Simulation summary

GGA-PBEsol run on (110) Ag3Zr2 surface [I4/mmm], 4.7 Å thick layer finished: surface energy per unit area = 1.5 J/m^2
r2SCAN+SOC run on (10-10) Sn4InCu2Au surface [P-3m1], 11.3 Å thick layer (remark: doubtful: it includes the strain energy of another functional's geometry) finished: surface energy per unit area = 0.6 J/m^2